Nd4Cu(TeO3)5Cl3 (C2) | hybrid DFT (HSE06) (remark: 4f levels left out) | calculated lowest direct bandgap 3.06 eV | calculated band-gap energy (incl. SOC) 2.89 eV | calculated lowest direct bandgap including spin-orbit interaction 2.96 eV
Bi2MnTiO6 (Pm) | hybrid DFT (HSE06) | calculated lowest direct bandgap 2.56 eV | calculated band-gap energy (incl. SOC) 2.26 eV
Ag14Mg2Te9 (P-1) | hybrid DFT (HSE06) | calculated lowest direct bandgap 0.65 eV | calculated band-gap energy (incl. SOC) 0.44 eV | calculated lowest direct bandgap including spin-orbit interaction 0.44 eV
Cs2RbLuF6 (Fm-3m) | DFT (r2SCAN) | calculated lowest direct bandgap 5.96 eV
Cs2ScBr5 (I4mm) | hybrid DFT (HSE06) | calculated lowest direct bandgap 4.83 eV | calculated band-gap energy (incl. SOC) 4.77 eV
Cd4TeS3 (R3m) | GW (G0W0 from HSE06) | calculated lowest direct bandgap 1.17 eV | Z(VBM) 0.78 | quasiparticle renormalization factor Z at the CBM 0.80
YAgSnTe3 (P21/m) | hybrid DFT (HSE06) | calculated lowest direct bandgap 1.58 eV | calculated band-gap energy (incl. SOC) 1.18 eV | calculated lowest direct bandgap including spin-orbit interaction 1.40 eV
Ti2O3F (Pnnm) | hybrid DFT (HSE06) | calculated lowest direct bandgap 1.48 eV
Cs3K2TlF6 (C2/m) | hybrid DFT (HSE06) | calculated lowest direct bandgap 5.60 eV | calculated band-gap energy (incl. SOC) 5.10 eV | calculated lowest direct bandgap including spin-orbit interaction 5.25 eV
Fr4PoSe (P4/mmm) | hybrid DFT (HSE06) | calculated lowest direct bandgap 1.82 eV | calculated band-gap energy (incl. SOC) 1.41 eV | calculated lowest direct bandgap including spin-orbit interaction 1.41 eV
Sr2PbCl6 (P42/mnm) | hybrid DFT (HSE06) | calculated lowest direct bandgap 5.58 eV | calculated band-gap energy (incl. SOC) 4.65 eV | calculated lowest direct bandgap including spin-orbit interaction 4.65 eV
C22H32CdN12O10 (P-1) | r²SCAN+rVV10 | calculated lowest direct bandgap 3.04 eV
C24H20I8N2 (P-1) | r²SCAN+rVV10 | calculated lowest direct bandgap 1.53 eV | calculated band-gap energy (incl. SOC) 1.28 eV
Na3Ca2AmO6 (C2/m) | hybrid DFT (HSE06) | calculated lowest direct bandgap 2.97 eV
LiTlHg2S4 (I-42m) | r²SCAN+rVV10 | calculated lowest direct bandgap 0.73 eV | calculated band-gap energy (incl. SOC) 0.72 eV
Cd2GeTe4 (I-4) | hybrid DFT (HSE06) | calculated lowest direct bandgap 1.29 eV | calculated band-gap energy (incl. SOC) 1.00 eV | calculated lowest direct bandgap including spin-orbit interaction 1.00 eV